First-principles data

At the DFT-HSE06 level, a (110)-oriented surface of anatase titanium(IV) oxide (6.7 Å film) shows an electron affinity χ of 3.81 eV. Experimentally, TiO2 (anatase, I41/amd) has an electron affinity of 3.9 eV.
At the DFT-PBEsol level, the (010) surface of ZrTiO4 (space group Pc) (5.0 Å film) shows an electron affinity χ of 4.41 eV.
At the DFT-PBEsol level, a slab cut parallel to the (001) plane of SrH2 (strontium dihydride) (about 14 Å thick) shows an electron affinity χ of 1.32 eV.
According to AM05, a (010)-oriented surface of AlIn2Sc2N5 (space group Imm2) (9.1 Å film) has an electron affinity χ of 2.65 eV.
According to DFT-r2SCAN, the (001) surface of orthorhombic BaBr2 (space group Pnma) (9.9 Å film) has an electron affinity χ of 1.62 eV.
At the DFT-PBEsol level, a (10-10)-oriented surface of BaCP2 (space group R-3m) (9.0 Å film) shows an electron affinity χ of 3.63 eV.
At the DFT-HSE06 level, a slab cut parallel to the (100) plane of SnO2 (tin(IV) oxide) (about 12 Å thick, with S for the outermost O) shows an electron affinity χ of 5.92 eV.
At the r2SCAN+D3(BJ) level, a sheet of ZrSn3S8 (space group P2/m) (2 layers) shows an electron affinity χ of 5.86 eV.
At the DFT-PBEsol level, a (100)-oriented surface of α-cristobalite silicon(IV) oxide (5.0 Å film) shows an electron affinity χ of 2.92 eV. Measurements on SiO2 (amorphous) find an electron affinity of 0.9 eV (298 K).
According to r2SCAN+D3(BJ), a (100)-oriented surface of Al3P2As (space group Pmn21) (7.9 Å film) has an electron affinity χ of 4.26 eV.
According to vdW-DF2, a (10-11)-oriented surface of hexagonal lanthanum sesquioxide (space group P-3m1) (8.9 Å film) has an electron affinity χ of 0.84 eV. In the lab, La2O3 (P-3m1) shows an electron affinity of 1.9 eV.
At the DFT (LDA) level, the (10-10) surface of wurtzite AlN (space group P63mc) (5.4 Å film) shows an electron affinity χ of 3.45 eV. Experiment gives AlN (P63mc) an electron affinity of 1.9 eV.
According to rSCAN, a 2D sheet of Sn2Ge6S3Se5 (space group Pm) (1 layer) has an electron affinity χ of 3.63 eV.
According to MS2, a 2D sheet of BP (boron monophosphide) (space group P63/mmc) (2 layers) has an electron affinity χ of 4.58 eV.
At the HSE06+D3(BJ) level, a (010)-oriented surface of gamma-aluminum trihydride (7.3 Å film) (remark: doubtful: the cells may differ in a second way, such as a distortion that only some of them made, so their differences needn't come from the stated change) shows an electron affinity χ of 4.01 eV.
At the DFT-HSE06 level, a (010)-oriented surface of GeSi2N4 (space group P21/m) (7.4 Å film) shows an electron affinity χ of 4.47 eV.